Q: What does ωB97M-V/SMD//B3LYP-D4 give for the cleavage of the Ga–P bond by HCl in water for the GaCl2(H2O)-PH2 cluster model of GaP (microsolvated by 3 additional H2O, c(preassociated etchant) = 1 mol/L, entering ligand first adds to the metal center) (remark: this method missed its lab check; the change with temperature is unreliable; the metal has fewer neighbors than in many solids, so may react far more easily than its film; the metal may hold too few waters; ωB97M-V's barriers on metals are below measured ones)?
A: The activation free energy at 80 °C (largest rise from the reactants or any earlier minimum) is 48.8 kJ mol⁻¹ and the log10 of the Eyring rate constant per bond (s⁻¹) at 80 °C and 1 M preassociated etchant is 5.7.

Task: estimate the ωB97M-V/SMD//B3LYP-D4 result for the aqueous oxidation of the Ge-Sn bond of Ge(OH)3-SnH3 (a cluster model of GeSn) by peracetic acid (3 further explicit waters, etchant at 1 mol/L, multistep oxidation) (remark: this method missed its lab check; the change with temperature is unreliable; B3LYP-D4 and ωB97M-V disagree, so the saddle may be misplaced).
Answer: activation free energy at 80 °C (largest rise from the reactants or any earlier minimum) 108.4 kJ mol⁻¹ and common logarithm of the transition-state theory (TST) rate per bond per second in 1 molar etchant at 80 °C -3.2

Task: estimate the ωB97M-V/SMD//B3LYP-D4 result for the aqueous etch step in which H2O, aided by the H2PO4⁻ ion, breaks the Si-O bond of the SiO2 model cluster Si(OH)2F-OSiH3 (associative attack at 1 molar etchant, with 3 more water molecules included explicitly) (remark: this method missed its lab check; the change with temperature is unreliable).
Answer: activation free energy at 80 °C (largest rise from the reactants or any earlier minimum) 58.4 kJ mol⁻¹, common logarithm of the transition-state theory (TST) rate per bond per second in 1 molar etchant at 80 °C 4.2, activation free energy at 160 °C (largest rise from the reactants or any earlier minimum) 74.9 kJ mol⁻¹ and common logarithm of the transition-state theory (TST) rate per bond per second in 1 molar etchant at 160 °C 3.9

Task: estimate the ωB97M-V/SMD//B3LYP-D4 result for the oxidation of the Si–H bond in the silicon cluster model Si(SiH3)3–H by peracetic acid in water (concerted oxidation with 3 additional explicit waters, etchant concentration 1 mol L⁻¹) (remark: this method missed its lab check; the change with temperature is unreliable; B3LYP-D4 and ωB97M-V disagree, so the saddle may be misplaced; probably too high, as this functional overestimates saddles with a long O-O bond).
Answer: activation free energy at 80 °C (largest rise from the reactants or any earlier minimum) 153.8 kJ mol⁻¹ and common logarithm of the transition-state theory (TST) rate per bond per second in 1 molar etchant at 80 °C -9.9

Q: What does ωB97M-V/SMD//B3LYP-D4 give for Si-N bond breaking by HF2⁻(aq) in SiBN modeled as a Si(OH)3-NHBH2 cluster (associative attack at 1 molar etchant, with 3 more water molecules included explicitly) (remark: this method missed its lab check; the change with temperature is unreliable; ωB97M-V's Si-N barriers are far below those from measured etch rates)?
A: The activation free energy at 80 °C (largest rise from the reactants or any earlier minimum) is 74.4 kJ mol⁻¹ and the common logarithm of the transition-state theory (TST) rate per bond per second in 1 molar etchant at 80 °C is 1.9.

Task: estimate the ωB97M-V/SMD//B3LYP-D4 result for the aqueous oxidation of the Ge-Si bond of GeH2(SiH3)-SiH3 (a cluster model of SiGe) by Cl2 (3 further explicit waters, etchant at 1 mol/L, one-step oxidation) (remark: this method missed its lab check; the change with temperature is unreliable; ωB97M-V's barriers for Ge and SiGe are far above those from measured etch rates).
Answer: activation free energy at 80 °C (largest rise from the reactants or any earlier minimum) 113.4 kJ mol⁻¹ and common logarithm of the transition-state theory (TST) rate per bond per second in 1 molar etchant at 80 °C -3.9

Q: What does ωB97M-V/SMD//B3LYP-D4 give for the aqueous oxidation of the Si-Si bond of SiH(SiH3)2-SiH3 (a cluster model of silicon) by H2O2 with F⁻ (3 further explicit waters, etchant at 1 mol/L, its parts already together, multistep oxidation) (remark: this method missed its lab check; the change with temperature is unreliable)?
A: The activation free energy at 80 °C (largest rise from the reactants or any earlier minimum) is 117.4 kJ mol⁻¹ and the log10 of the Eyring rate constant per bond (s⁻¹) at 80 °C and 1 M preassociated etchant is -4.5.

Q: What does ωB97M-V/SMD//B3LYP-D4 give for Ge-Ge bond cleavage by aqueous HF in the GeH(SiH3)2-GeH3 cluster model of SiGe (reactants plus 3 explicit H2O, etchant conc. 1 M, direct non-adduct route) (remark: this method missed its lab check; the change with temperature is unreliable; ωB97M-V's barriers for Ge and SiGe are far above those from measured etch rates)?
A: The activation free energy at 80 °C (largest rise from the reactants or any earlier minimum) is 179.4 kJ mol⁻¹ and the common logarithm of the transition-state theory (TST) rate per bond per second in 1 molar etchant at 80 °C is -13.7.

Q: What does ωB97M-V/SMD//B3LYP-D4 give for the aqueous cleavage of the Si-O bond of Si(OSiH3)F2-OSiH3 (a cluster model of SiO2) by HF with H3PO4 (3 further explicit waters, etchant at 1 mol/L, its parts already together, associative path) (remark: this method missed its lab check; the change with temperature is unreliable)?
A: The activation free energy at 80 °C (largest rise from the reactants or any earlier minimum) is 65.4 kJ mol⁻¹, the log10 of the Eyring rate constant per bond (s⁻¹) at 80 °C and 1 M preassociated etchant is 3.2, the activation free energy at 160 °C (largest rise from the reactants or any earlier minimum) is 82.9 kJ mol⁻¹ and the log10 of the Eyring rate constant per bond (s⁻¹) at 160 °C and 1 M preassociated etchant is 3.0.

Q: What does ωB97M-V/SMD//B3LYP-D4 give for aqueous silicon–carbon bond hydrolysis facilitated by 1,2-diaminoethane in the Si(OH)3–CH3 cluster representing a low-κ organosilicate (associative attack at 1 molar etchant, with 3 more water molecules included explicitly) (remark: this method missed its lab check; the change with temperature is unreliable)?
A: The activation free energy at 80 °C (largest rise from the reactants or any earlier minimum) is 164.7 kJ mol⁻¹ and the common logarithm of the transition-state theory (TST) rate per bond per second in 1 molar etchant at 80 °C is -11.5.

Task: estimate the ωB97M-V/SMD//B3LYP-D4 result for Ge–Te bond scission in GeH2(OH)-TeGeH3, a molecular model of GeTe, via acidic hydrolysis with H3O⁺ in water (reactants plus 3 explicit H2O, etchant conc. 1 M, direct non-adduct route) (remark: this method missed its lab check; the change with temperature is unreliable; probably too high, as the hydronium must stay beside the bond).
Answer: activation free energy at 80 °C (largest rise from the reactants or any earlier minimum) 118.0 kJ mol⁻¹, common logarithm of the transition-state theory (TST) rate per bond per second in 1 molar etchant at 80 °C -4.6, activation free energy at 160 °C (largest rise from the reactants or any earlier minimum) 134.7 kJ mol⁻¹ and common logarithm of the transition-state theory (TST) rate per bond per second in 1 molar etchant at 160 °C -3.3

Task: estimate the ωB97M-V/SMD//B3LYP-D4 result for the aqueous oxidation of the Si-H bond of Si(BH3⁻)(SiH3)(OH)-H (a cluster model of silicon with boron) by HO2⁻ (with 3 extra water molecules treated explicitly, 1 mol L⁻¹ etchant, oxidation via a multistep mechanism) (remark: this method missed its lab check; the change with temperature is unreliable; continuum solvation is poor at so high a charge).
Answer: activation free energy at 80 °C (largest rise from the reactants or any earlier minimum) 102.3 kJ mol⁻¹ and common logarithm of the transition-state theory (TST) rate per bond per second in 1 molar etchant at 80 °C -2.3